DFT results

Task: estimate the r²SCAN result for scandium tantalate (#36).
Answer: volume 12.7 Å³ per atom

Task: estimate the r²SCAN result for La2FeTiS6 (Fm-3m) (at 1.5 GPa).
Answer: volume 19.3 Å³ per atom